DFT results

TASK run on interstitial O near the Al2O3/GaAs(001) interface, the GaAs being Ga-terminated, 0.7 Å into the GaAs from interface 2, the lower cation-terminated (001) face of GaAs against Al2O3, bonded to 4 Al at charge 0, bonded to 2 Al at charge -2 (remark: one site in one model; the defect moves or rebonds away from this site; its depth differs with its charge; the same calculation in HSE06 missed its lab check) finished: transition level above valence band of GaAs (0/-2) = 0.55 eV
TASK run on vacancy on the Ga site near the interface of HfO2 and GaAs (110), 3.3 Å deep in GaAs at the lower interface 2, GaAs(110)/HfO2, 4 As neighbours (remark: one site in one model; one charge is only metastable; a broken-symmetry spin state; the same calculation in HSE06 missed its lab check) finished: transition level above valence band of GaAs (0/-1) = -0.03 eV
HSE06 run on V_As near the In0.5Ga0.5P/GaAs(001) interface, with the In0.5Ga0.5P pseudomorphic, 2.1 Å inside the GaAs layer from interface no. 1, 4-fold Ga coordination (remark: one site in one model; a metastable level; this method missed its lab check) finished: transition level above valence band of GaAs (+3/+2) = 0.07 eV, transition level below conduction band of GaAs (+3/+2) = 1.18 eV, transition level above valence band of In0.5Ga0.5P (+3/+2) = 0.42 eV, transition level below conduction band of In0.5Ga0.5P (+3/+2) = 1.33 eV, transition level above valence band of GaAs (+1/0) = 0.76 eV, transition level below conduction band of GaAs (+1/0) = 0.48 eV
TASK run on an As vacancy near the interface of pseudomorphic Al0.25Ga0.75As on GaAs(001), 7.8 Å into the Al0.25Ga0.75As from interface 2, at a site bonded to 1 Al + 3 Ga (remark: one site in one model; a metastable level in HSE06; the same calculation in HSE06 missed its lab check) finished: transition level above valence band of GaAs (+1/0) = 0.59 eV, transition level above valence band of GaAs (0/-1) = 0.61 eV